First-principles data

- CaPdGa2Ge (space group I4mm): SevenNet-0 (machine-learned potential) bulk modulus 64 GPa
- La2Rh4PtBi3 (space group P-4m2): MACE-MPA-0 (machine-learned potential) bulk modulus 92 GPa
- Hf2ReRh (space group P4/mmm): DFT-PBEsol bulk modulus 214 GPa
- Na2PtO3 (space group C2/m): DFT-PBEsol bulk modulus 105 GPa
- MgPd5Zn2 (space group I4/mmm): DFT (r2SCAN) bulk modulus 149 GPa
- NbZrInC (space group P-3m1): SevenNet-l3i5 (machine-learned potential) bulk modulus 123 GPa
- GaAlPSb (space group P3m1): PET-OMAD-S (machine-learned potential) bulk modulus 60 GPa
- V7Rh (space group Im-3m): DFT (LDA) bulk modulus 227 GPa
- Ir3Co2 (space group Cmmm): PET-OMat-S (machine-learned potential) bulk modulus 257 GPa
- Pd2Bi (space group Cmc21): DFT-PBEsol bulk modulus 127 GPa
- niobium diboride (NbB2) (space group P6/mmm), on the lattice of WB2: DFT (r2SCAN) bulk modulus 362 GPa
- BaAuRhP2 (space group I-4m2): DFT (r2SCAN) bulk modulus 70 GPa
- Sc4AsTeSe3 (space group P1), P1 order: PET-OMAD-S (machine-learned potential) bulk modulus 60 GPa
- MgSn2ZnTe4 (space group P2/m): PET-MAD-S 1.6 (machine-learned potential) bulk modulus 44 GPa
- W4V3 (space group R-3m): DFT-PBEsol bulk modulus 270 GPa
- CrFe4Rh (space group F-43m): SevenNet-0 (machine-learned potential) bulk modulus 155 GPa